La2Ni2Ge (Immm)
functional: r2SCAN
mean interband ε2 from 800 to 2500 nm: 34

orthorhombic La3Pt2Si4Zn2 (Immm, No. 71)
functional: r2SCAN
plasma frequency: 2.91 eV
rms Fermi velocity: 4.10 ×10⁵ m/s
resistivity times mean free path: 26.2 ×10⁻¹⁶ Ω m²
lowest plasma frequency: 2.10 eV
highest plasma frequency: 3.29 eV
resistivity times mean free path along best axis: 17.9 ×10⁻¹⁶ Ω m²